We ran rVV10 on TaNbPt2S6Se2 [Cm] (biaxial ε∥ = -1.5%, (001) plane) and found that its lattice parameter a is 11.31 Å, its length of lattice vector b is 6.962 Å, its c-axis lattice parameter is 8.249 Å, its mass density is 7.032 g/cm³, its average nearest-neighbor distance is 2.454 Å and its distance from niobium to the closest atom in its first coordination shell is 2.382 Å.
We ran DFT (r2SCAN) on B2 NiMn [Pm-3m] and found that its lattice parameter a is 2.919 Å, its mass density is 7.583 g/cm³ and its average nearest-neighbor distance is 2.528 Å. Measurements on it find a = 2.97 Å (β, cubic, powder, precipitate isolated from aged Fe-Ni-Mn martensite, X-ray diffraction).
We ran DFT (r2SCAN) on Ga2Al2As3Sb [Cmm2] and found that its lattice parameter a is 8.197 Å, its length of lattice vector b is 8.207 Å, its c-axis lattice parameter is 5.792 Å, its mass density is 4.601 g/cm³ and its average nearest-neighbor distance is 2.494 Å.
We ran DFT (r2SCAN) on zirconium platinum antimonide (Zr3Pt4Sb4) [I-42m] and found that its lattice parameter a is 6.382 Å, its c-axis lattice parameter is 12.54 Å, its mass density is 10.02 g/cm³ and its average nearest-neighbor distance is 2.714 Å.
We ran DFT (r2SCAN) on Al3P2As [Imm2] and found that its lattice parameter a is 3.917 Å, its length of lattice vector b is 11.75 Å, its c-axis lattice parameter is 5.538 Å, its mass density is 2.838 g/cm³, its average nearest-neighbor distance is 2.382 Å and its distance from aluminum to the closest atom in its first coordination shell is 2.371 Å.
When indium gallium antimonide (In5GaSb6) [C222] is calculated with DFT (r2SCAN), the lattice parameter a is 6.486 Å, the length of lattice vector b is 19.44 Å, the c-axis lattice parameter is 6.487 Å, the mass density is 5.581 g/cm³ and the average nearest-neighbor distance is 2.770 Å.
When ScAsTe [P4/nmm] is calculated with DFT-PBEsol, the lattice parameter a is 3.880 Å, the c-axis lattice parameter is 8.510 Å, the mass density is 6.415 g/cm³ and the average nearest-neighbor distance is 2.852 Å.
When cesium rubidium gold phosphide (CsRbAuP) [P21/m] is calculated with DFT (r2SCAN), the lattice parameter a is 6.388 Å, the length of lattice vector b is 6.571 Å, the c-axis lattice parameter is 6.730 Å, the mass density is 5.559 g/cm³, the average nearest-neighbor distance is 2.984 Å and the conventional unit-cell parameter β is 109.3 °.
When NbAl [Cmmm] is calculated with DFT (r2SCAN), the lattice parameter a is 3.716 Å, the length of lattice vector b is 4.240 Å, the c-axis lattice parameter is 4.241 Å, the mass density is 5.960 g/cm³ and the average nearest-neighbor distance is 2.819 Å.
When NbMoPt4 intermetallic [Pmmm] is calculated with DFT (r2SCAN), the lattice parameter a is 2.781 Å, the length of lattice vector b is 3.966 Å, the c-axis lattice parameter is 8.409 Å, the mass density is 17.35 g/cm³ and the average nearest-neighbor distance is 2.757 Å.
We ran hybrid DFT (HSE06) on cadmium mercury zinc telluride (Cd3HgZn2Te6) [Cm] (biaxial ε∥ = +1%, (100) plane) and found that its lattice parameter a is 19.60 Å, its length of lattice vector b is 4.580 Å, its c-axis lattice parameter is 9.170 Å, its mass density is 5.951 g/cm³, its average nearest-neighbor distance is 2.743 Å and its distance from cadmium to the closest atom in its first coordination shell is 2.827 Å.
When TiAu4 intermetallic [I4/m] is calculated with DFT (r2SCAN), the lattice parameter a is 6.533 Å, the c-axis lattice parameter is 3.972 Å, the mass density is 16.37 g/cm³ and the average nearest-neighbor distance is 2.807 Å. Measurements on it find a = 6.485, c = 4.002 Å (tI10).
We ran DFT (r2SCAN) on ScZrIr2 [C2/m] and found that its lattice parameter a is 6.274 Å, its length of lattice vector b is 7.001 Å, its c-axis lattice parameter is 3.137 Å, its mass density is 12.55 g/cm³, its average nearest-neighbor distance is 2.825 Å and its mean Zr–neighbor distance (14 nearest neighbors) is 3.011 Å.
When cobalt bismuth sulfide (CoBiS) [Pmn21] is calculated with DFT (r2SCAN), the lattice parameter a is 3.688 Å, the length of lattice vector b is 4.980 Å, the c-axis lattice parameter is 5.954 Å, the mass density is 9.111 g/cm³, the average nearest-neighbor distance is 2.374 Å and the distance from cobalt to the closest atom in its first coordination shell is 2.276 Å.
When Fe2Sb2O7 [C2/m] is calculated with DFT-PBEsol (remark: not the ground state; doubtful), the lattice parameter a is 6.560 Å and the conventional unit-cell parameter β is 100.9 °.
We ran DFT-PBEsol on Sn3Ge3Se4Te2 [Cm] and found that its lattice parameter a is 18.17 Å, its length of lattice vector b is 4.140 Å, its c-axis lattice parameter is 8.394 Å, its mass density is 6.159 g/cm³, its average nearest-neighbor distance is 2.768 Å and its conventional unit-cell parameter β is 102.0 °.
When potassium oxide (KO8) [I4mm] is calculated with DFT (r2SCAN), the lattice parameter a is 5.046 Å, the c-axis lattice parameter is 10.70 Å, the mass density is 2.037 g/cm³ and the average nearest-neighbor distance is 1.392 Å.
When Ti3RhMn2 [P4/mmm] is calculated with DFT-PBEsol, the lattice parameter a is 2.969 Å, the c-axis lattice parameter is 8.992 Å, the mass density is 7.464 g/cm³, the average nearest-neighbor distance is 2.547 Å and the mean Mn–neighbor distance (8 nearest neighbors) is 2.544 Å.
We ran DFT (r2SCAN) on ScAgW2O8 [I-4m2] (at 7.5 GPa) and found that its lattice parameter a is 7.078 Å, its c-axis lattice parameter is 6.217 Å, its mass density is 6.914 g/cm³, its average nearest-neighbor distance is 1.840 Å and its mean W-site bond distance (CN = 4) is 1.772 Å.
We ran DFT (r2SCAN) on indium gallium arsenide (InGa2As3) [C2221] and found that its lattice parameter a is 5.826 Å, its length of lattice vector b is 17.40 Å, its c-axis lattice parameter is 5.811 Å, its mass density is 5.402 g/cm³ and its average nearest-neighbor distance is 2.488 Å.
We ran DFT-PBEsol on Sr4Sc4In3Ga intermetallic [I4mm] (+1% uniaxial deformation along [110]) and found that its lattice parameter a is 6.958 Å, its c-axis lattice parameter is 15.08 Å, its mass density is 4.297 g/cm³, its average nearest-neighbor distance is 3.014 Å, its distance from indium to the closest atom in its first coordination shell is 2.934 Å and its distance from indium to the furthest atom in its first coordination sphere is 3.648 Å.
When HgF [I4/mmm] is calculated with HSE06+D3, the lattice parameter a is 3.743 Å, the c-axis lattice parameter is 10.95 Å and the mass density is 9.503 g/cm³. Experiment gives it a = 3.673, c = 10.884 Å and a density of 8.73 g/cm³ (given as specific gravity).
When LiGaI4 [I-4] is calculated with DFT (r2SCAN), the lattice parameter a is 6.579 Å, the c-axis lattice parameter is 11.43 Å, the mass density is 3.922 g/cm³, the average nearest-neighbor distance is 2.608 Å and the mean Ga–neighbor distance (4 nearest neighbors) is 2.572 Å.
We ran DFT (r2SCAN) on TiRu2Pt2Al3 intermetallic [P4mm] and found that its lattice parameter a is 3.095 Å, its c-axis lattice parameter is 11.77 Å, its mass density is 10.62 g/cm³ and its average nearest-neighbor distance is 2.592 Å.